DFT results

[WC] magnesium zinc oxide MgZnO2 (space group No. 31): volume = 11.9 Å³ per atom